First-principles data

r2SCAN meta-GGA gives CaCuGaGe2 (space group I-4m2, #119) a Cu 3d electron count per atom (filled states) of 9.8, a band center ε_3d − EF of occupied Cu states of -3.57 eV, a Ga 4s electron count per atom (filled states) of 1.1, a band center ε_4s − EF of occupied Ga states of -7.52 eV, a Ga 4p electron count per atom (filled states) of 2.3 and a band center ε_4p − EF of occupied Ga states of -5.06 eV.
r2SCAN meta-GGA predicts that Rh2Ta (space group Pnma, #62) has a Ta 5d electron count per atom (filled states) of 3.7, a band center ε_5d − EF of occupied Ta states of -3.59 eV, a Rh 4d electron count per atom (filled states) of 8.3 and a band center ε_4d − EF of occupied Rh states of -3.19 eV.
r2SCAN meta-GGA gives Pd2S6TeV3 (space group P-62m, #189) a Te 5p electron count per atom (filled states) of 3.9, a band center ε_5p − EF of occupied Te states of -3.62 eV, a S 3p electron count per atom (filled states) of 4.4 and a band center ε_3p − EF of occupied S states of -4.34 eV.
r2SCAN meta-GGA gives Ga4Hf2Nb3 (space group P2_1/c, #14) a Hf 5d electron count per atom (filled states) of 3.0, a band center ε_5d − EF of occupied Hf states of -1.78 eV, a Nb 4d electron count per atom (filled states) of 4.3, a band center ε_4d − EF of occupied Nb states of -1.77 eV, a Ga 4s electron count per atom (filled states) of 1.0 and a band center ε_4s − EF of occupied Ga states of -6.77 eV.
r2SCAN meta-GGA gives La4Pb3 (space group I-43d, #220) a Pb 6p electron count per atom (filled states) of 3.0 and a band center ε_6p − EF of occupied Pb states of -1.52 eV.
r2SCAN+rVV10 gives dilithium 4,4'-biphenyldicarboxylate (C14H8Li2O4) a H 1s electron count per atom (filled states) of 0.7, an occupied H 1s band center relative to the valence band maximum of -5.45 eV, a C 2p electron count per atom (filled states) of 2.7, an occupied C 2p band center relative to the valence band maximum of -4.51 eV, an O 2p electron count per atom (filled states) of 4.8 and an occupied O 2p band center relative to the valence band maximum of -3.01 eV.
r2SCAN meta-GGA predicts that CmO(OH) (space group P21/m) has a Cm 6d orbital occupancy per atom of 1.2, an occupied Cm 6d band center relative to the VBM of -3.08 eV, a Cm 5f orbital occupancy per atom of 7.1, an occupied Cm 5f band center relative to the VBM of -0.78 eV, an O 2p electron count per atom (filled states) of 4.9 and an occupied O 2p band center relative to the valence band maximum of -2.99 eV.
r2SCAN+rVV10 gives GaLa4NTe (space group Cmcm, #63) a La 5d electron count per atom (filled states) of 1.9, a band center ε_5d − EF of occupied La states of -2.03 eV, a La 4f electron count per atom (filled states) of 0.2, a band center ε_4f − EF of occupied La states of -1.89 eV, a Ga 4s electron count per atom (filled states) of 1.3 and a band center ε_4s − EF of occupied Ga states of -5.80 eV.